DFT results

PbSnO3 (Cmcm, #63), (110) face, 12.4 Å film | r2SCAN meta-GGA | γ_surf 0.91 J m⁻²